Simulation summary

Si(110):H (1 H per top Si), etch step (*Si)(*SiH)2SiH + H2O(g) → (*Si)(*SiH)2Si(OH) + H2(g) (H2O replacing H), 1.25 nm² supercell / r2SCAN+rVV10 (remark: its k-points omit Γ, so the gap may be too wide) / lowest unoccupied orbital energy ε_LUMO of the slab relative to E_vac (post-step, any volatile product removed) -3.31 eV
α-GeTe (#160), N at the Te position / r2SCAN+rVV10 / Bader charge of the N atom in charge state -1 -1.53 e
an isolated pair of neutral Ne and Na atoms, lowest electronic state found, relative to the separate atoms / scalar-relativistic r2SCAN (remark: not checked against measurements) / energy relative to the separated atoms at R = 2.4 Å 0.126 eV / energy relative to the separated atoms at R = 2.6 Å 0.086 eV / energy relative to the separated atoms at R = 2.8 Å 0.060 eV
gaseous P(vinyl), name: vinylphosphorus / B2GP-PLYP-D3(BJ)//ωB97X-D3(BJ) / S–T gap E_triplet − E_singlet (without ZPVE) 0.32 eV
dipolar dissociation (DD) channel e⁻ + AlCl3(AsH3) → Cl⁻ + [AlCl2(AsH3)]⁺ + e⁻ (gas phase) / r2SCAN-D4//ωB97X-D3(BJ) (remark: not checked against measurements) / thermochemical threshold at 0 K 7.93 eV
H3O⁺-mediated Ge–O bond hydrolysis in GeCl2(OH)–OGeH3 (GeO2 cluster model) in aqueous solution, 3 added explicit waters, c(etchant) = 1 mol/L, along the associative path / ωB97M-V/SMD//B3LYP-D4 (remark: this method missed its lab check) / gas-phase electronic contribution to the activation free energy at 25 °C -20.0 kJ/mol / continuum solvation contribution to ΔG‡ at 25 °C 1.6 kJ/mol / ZPE part of the Gibbs barrier (25 °C) 14.8 kJ/mol / ΔH_therm contribution to ΔG‡(25 °C) -6.0 kJ/mol / entropic component of the activation free energy (−TΔS, 25 °C) 67.5 kJ/mol
tetragonal WSi2 (#139), free-standing [110] nanowire (d = 0.48 nm), wire stoichiometry W2Si4, 6 atoms in the 1D unit cell / r2SCAN (remark: partly reconstructed from the ideal cut; magnetic here, unlike the bulk, perhaps spuriously) / average bond length change upon relaxation from the ideal cut -0.7 % / max. NW cross-sectional width (nucleus to nucleus) 3.3 Å
half-monolayer (2×1) phase of O in triply coordinated sites on Mo(110), surface Mo atom (bonded to 10 Mo, and to F of the adsorbate; 1.1 Å below the adsorbate-free surface's top heavy atom) beside reacted MoF6 (split into F4Mo (on Mo and O) and 2 × F (on Mo)), adsorbed at an areal density of 0.89/nm² / PBEsol ΔSCF on r2SCAN+rVV10 geometries (remark: its lab check passed, but had no case like this; other products may be lower) / BE(Mo 3d5/2) relative to the Fermi edge with single-line experimental calibration 228.04 eV / binding energy offset of the molybdenum 3d5/2 photoemission peak from the substrate's own peak 0.14 eV
the gas-phase dissociative electron attachment e⁻ + MoOF → MoO⁻ + F / PBE0-D3(BJ)//ωB97X-D3(BJ) (remark: not checked against measurements; a ground state's spin is unsure) / thermochemical threshold at 0 K 4.93 eV
monoclinic ZnGaInO4 (#10), F–Li complex (F_O–Li_Zn), Ga and Zn ordered in rows, charge +1, spin 1/2, on the O site with 3 In and 1 Zn at a mean 2.12 Å, about Cs symmetry, nucleus: O with 1 Ga at 1.93 Å and 3 In at 2.20 to 2.29 Å, 2.73 Å from the atom with the most spin, mean of 2 alike / HSE06 / ¹⁷O hyperfine coupling (Axx + Ayy + Azz)/3 -2.34 MHz / ¹⁷O anisotropic hfi parameter (A∥ − a)/2 -7.26 MHz / electric quadrupole interaction constant eQV_zz/h of O-17 -2.04 MHz / EFG asymmetry parameter η 0.60 / Voronoi spin population of the atom 0.038 electrons / atomic s spin population ρs (PAW sphere) 0.001 electrons
gaseous SiN, name: silicon mononitride / ωB97M-V//ωB97X-D3(BJ) / N-centred 2p character of the orbital holding the additional electron in the structurally relaxed anion 67 % / Si-centred 3p character of the orbital holding the additional electron in the structurally relaxed anion 18 % / Si-centred 3s character of the orbital holding the additional electron in the structurally relaxed anion 6 % / N-centred 2s character of the orbital holding the additional electron in the structurally relaxed anion 4 % / proportion of the added electron's orbital lying outside the occupied shells of the free atoms at the optimized anion geometry 5 % / root-mean-square orbital radius r_rms of the excess electron (relaxed anion) 1.5 Å
clean ruthenium (0001) surface, reaction NMe2* → MeN=CH2* + H* (ligand's decomposition on a metal; following HNMe2 → NMe2* + H), surface cell area 1.01 nm² / transition-state theory on rev-vdW-DF2//r2SCAN+rVV10 / log10 k (k in s⁻¹) at 100 °C 8.9 / log10 k (k in s⁻¹) at 200 °C 9.7 / log10 k (k in s⁻¹) at 300 °C 10.3 / log10 k (k in s⁻¹) at 400 °C 10.7
initially bare W(110), then modified (added H: 14.2 per nm²), recoil ejection of W from the surface, kick along the outward normal to the W atom, which has 10 W-W and 3 W-H bonds to the surface and lies 1.10 Å below the highest atom, 0.85 nm² cell at 0 K, one trajectory after a recoil of 11.39 eV / r2SCAN molecular dynamics / local magnetic moment in the atomic spheres of the W at 16.19 fs 0.00 μ_B / local magnetic moment in the atomic spheres of the W at 31.59 fs 1.42 μ_B / local magnetic moment in the atomic spheres of the W at 48.99 fs 2.13 μ_B / local magnetic moment in the atomic spheres of the W at 69.98 fs 2.71 μ_B / local magnetic moment in the atomic spheres of the W at 96.1 fs 3.53 μ_B / local magnetic moment in the atomic spheres of the W at 129.1 fs 4.03 μ_B
free-standing Hf0.5Zr0.5O2 slab (parent phase: tetragonal P42/nmc, orientation: (110), cation layers: 6), indexed with a = 3.6 Å, b = 3.6 Å, c = 5.2 Å, alternating Hf/Zr layers, coverage of 2 H2O per 26 Å² surface cell on each side / LDA on r2SCAN+rVV10 geometries (remark: not checked against measurements; it may have no barrier to the lower form; only metastable) / relative energy (references: bulk monoclinic P21/c and free H2O, 0 K) -94.0 meV per cation
clean Ge(001)-2×1, reaction NH3(g) → NH2* + H* (dissociative adsorption) at the two atoms of one dimer (bare Ge and bare Ge), 2.56 nm² cell / r2SCAN+rVV10 / zero-point correction to Ea from the adsorbed state -0.20 eV / difference in zero-point energy between the transition state and the separated reactants -0.08 eV / zero-point vibrational energy (ZPVE) correction to the adsorption energy of the reactant before it reacts 0.12 eV / change in the product's energy relative to the separated reactants on including ZPE -0.04 eV
bimolecular gas-phase exchange GeH4 + AlCl3 → GeH3Cl + AlHCl2 / transition-state theory with Eckart tunneling on ωB97M-V//ωB97X-D3(BJ) (remark: not checked against measurements) / log10(k∞/k_coll) at 100 °C -14.7 / log10(k∞/k_coll) at 200 °C -12.3 / log10(k∞/k_coll) at 300 °C -10.7 / log10(k∞/k_coll) at 400 °C -9.6
ZnF + Cl⁻ channel of DEA to gaseous ZnFCl / CCSD(T)//ωB97X-D3(BJ) (remark: not checked against measurements) / thermochemical threshold at 0 K 0.92 eV
gaseous CFI2⁺, singlet, cation of: fluorodiiodomethyl radical / ωB97X-D3(BJ) / stockholder (Hirshfeld) charge on C 0.11 e / stockholder (Hirshfeld) charge on F 0.06 e / net charge on each I atom from Hirshfeld population analysis 0.41 e
(101) face of alpha-cristobalite SiO2 carrying 4.9 hydroxyls per square nanometre as single silanols, N atom (in C10H26HfN3; bonded to 2 C and Hf; one of 2 alike) of the adsorbed product of the step O-Hf(NEt2)3* → O-Hf(NHEt)(NEt2)2* + CH2=CH2 (earlier: Hf(NEt2)4 binds at O-H and loses NEt2 as HNEt2), adsorbed at an areal density of 0.61/nm² / r2SCAN on r2SCAN+rVV10 geometries (remark: the product may have lower forms) / ground-state partial charge on N from Bader analysis -1.30 e / Bader charge on N in the core-hole state, including the charge of the hole -1.20 e / Bader electron gain ΔN of the adsorbate in response to core ionization (overestimates the transferred charge) 0.12 / difference between the highest and lowest initial-state N 1s shifts of like atoms 0.12 eV
amorphous Si3N4 with surface densities of 4.3 NH2 and 4.3 NH per nm², reaction N-[C3H7Cl2Si]* + Ru(EtCp)2 → N-Ru(EtCp)* + [C3H7Cl2Si]EtCp (Ru(EtCp)2 = bis(ethylcyclopentadienyl)ruthenium) at a full inhibitor layer of trichloro(propyl)silane (bound by Si(nPr)Cl3 + H* → SiC3H7Cl2* + HCl; 2.6 per nm²), less one molecule per cell,, in-plane cell area 1.16 nm², pressure of the gas 10 Pa / transition-state theory on ωB97M-V//r2SCAN+rVV10 (remark: not checked against measurements; a spectator ligand has slipped on or left its metal; from a constrained structure, not a true saddle; its edge-sharing tetrahedra may be unusually reactive; one patch of a glass that a learned potential made; the slab has a lower form; with estimated vibrations) / log10 of the rate constant from the adsorbed state in s⁻¹ at 250 °C -26.6
OH-terminated amorphous Al2O3 (7.2 OH nm⁻²), O atom (in CH3O3S; bonded to S; accepting an H bond from O; one of 2 alike) of reacted MeSO3H (split into CH3O3S (on Al) and H (on O)), adsorbed at an areal density of 0.90/nm² / r2SCAN+rVV10 (remark: one small patch, and a learned potential made the glass; the surface is metastable, as it has a lower form; other products may be lower) / length of the O–S bond 1.45 Å / d(H···A) of the H-bond accepted from O 1.78 Å / height relative to the topmost heavy atom of the surface before adsorption 0.5 Å
SiO2 on Si(110), Si dangling bond (backed by three Si, a centre of the Pb family) (charge 0; spin moment 1 μB; 0.9 Å into the Si from the interface; nearest its centre are Si at 0.0 Å, Si at 2.3 Å and Si at 2.3 Å) in a stack / PBEsol on HSE06 geometries (remark: atoms' shifts narrowly missed their lab check; one small model of the interface) / defect-induced Si 2p BE shift in the initial-state approximation (one atom, 0.0 Å from the defect center) 0.25 eV / mean defect-induced chemical shift of the silicon 2p binding energy (initial state, 3 atoms at 2.3 Å from the defect centre) 0.04 eV / defect-induced O 1s BE shift in the initial-state approximation (one atom, 3.2 Å from the defect center) 0.00 eV / mean defect-induced chemical shift of the oxygen 1s binding energy (initial state, 2 atoms at 3.3 Å from the defect centre) 0.01 eV / defect-induced O 1s BE shift in the initial-state approximation (one atom, 3.4 Å from the defect center) 0.04 eV / mean defect-induced chemical shift of the silicon 2p binding energy (initial state, 6 atoms at 3.7 Å from the defect centre) 0.01 eV
rutile SnO2, Cu at an interstitial site / HSE06 (remark: a lower state may be missing; this method missed its lab check on levels) / luminescence band width at room temperature for capture of a hole by the defect with charge +1 0.68 eV
gas-phase ligand exchange Mo(N(CH3)2)4 + BH3 → MoH(N(CH3)2)3 + BH2N(CH3)2 / PBE0-D3(BJ)//ωB97X-D3(BJ) (remark: not checked against measurements) / ΔHTS (298 K, singlet, step 2 of 2, vs. separated reactants) -94.8 kJ/mol
nitrided SiO2 on the polar faces of 4H-SiC, C atom (bonded to 4 Si at 1.78 to 1.88 Å; 3.5 Å from the defect's centre; 1.6 Å into the 4H-SiC from the interface at the Si face (0001) of 4H-SiC) at interstitial H (charge +1; 1.6 Å into the amorphous SiO2 from the interface at the Si face (0001) of 4H-SiC) in a stack / r2SCAN ΔSCF on HSE06 geometries (remark: atoms' shifts narrowly missed their lab check; one small model of the interface) / C 1s core-level shift relative to the same atom in the defect-free structure 1.48 eV
clean Si(001) 2×1 surface terminated by two atomic layers of Ge, reaction SiH2Cl2(g) → SiHCl2* + H* (dissociative adsorption) at the two atoms of one dimer (bare Ge and bare Ge), surface cell area 2.36 nm² / RPBE//r2SCAN+rVV10 (remark: not checked against measurements) / adsorption energy before reaction, E(adsorbed) − E(separated) 0.18 eV / energy change on going from the separated reactants to the product -0.77 eV
Al(CH3)2/NiAl(110) adsorption system (Al/Ni-terminated, 6.4 CH/nm² preadsorbed), 0.94 nm² surface supercell / RPBE//rev-vdW-DF2 (remark: the same calculation in rev-vdW-DF2 missed its lab check on clean surfaces; the layer has a lower arrangement that the search missed) / formation energy referenced to solid Al and gas-phase CH4 and H2 0.73 eV / coverage-induced change in adsorption energy from the clean surface (positive if weaker) -0.08 eV
clean Ru(0001) vs. amorphous SiO2 with 4.1 OH/nm², initial uptake of tricarbonyl(trimethylenemethane)ruthenium after the inhibitor butanal (100 Pa; a full layer wherever it stays), precursor pressure of 10 Pa / transition-state theory on rev-vdW-DF2//r2SCAN+rVV10 (no better than guessing on published processes) (remark: this method missed its lab check on sticking probabilities; first steps on ideal surfaces, not a film's selectivity; one patch of a glass that a learned potential made; the reference surface relaxed to a lower form; the slab has a lower form; this approach missed its lab check on selectivity; uptake on Ru(0001) may be too high) / log10 uptake rate on Ru(0001) minus log10 uptake rate on SiO2 at 150 °C -4.0
one N atom replacing one O atom in a-Ga2O3, on a threefold-coordinated O site with Ga neighbors at 1.86, 1.90 and 1.92 Å in the pristine host / r2SCAN (remark: a learned potential made the glass; not checked against measurements, and a related check on crystals missed; a single hole may be bound too weakly; one site in one model) / effective electron correlation energy (U) 0.02 eV
titanium-doped tetragonal-phase Hf0.5Zr0.5O2 (P42/nmc), doping level 6.25% of cation sites, in-plane cell vectors of the polar phase's (001) plane scaled by -2% biaxial strain, own orientation of lowest energy, one special quasi-random Hf15Zr15Ti2O64 cell / r2SCAN+rVV10 / effective coordination number around O 3.3 / average first-shell bond length of O 2.117 Å
gaseous PtS, name: platinum monosulfide / PBE0-D3(BJ)//ωB97X-D3(BJ) (remark: not checked against measurements) / vertical ionization potential 9.21 eV / adiabatic ionization energy 9.21 eV
NH3 on clean TiN(100), not dissociated, surface concentration 0.86E14 cm-2 / r2SCAN+rVV10 (remark: the program warned about an electronic state) / distortion energy of the surface on adsorption 0.07 eV / E(adsorbate in adsorbed geometry) − E(relaxed free adsorbate) 0.00 eV / interaction energy of adsorbate and substrate frozen in their adsorbed geometries -1.01 eV / nonlocal dispersion component of E_ads -0.16 eV / adsorption-induced change in zero-point energy 0.09 eV / highest-frequency harmonic mode of the adsorbate 3571 cm-1